{"compound": "MgSn4GeO6", "system": "isolated sheet", "method": "HSE06", "remark": "doubtful: it includes the strain energy of another functional's geometry", "alloy formation energy referenced to the corresponding MgSn5O6 and MgGe5O6 sheets [meV/atom]": 1.277}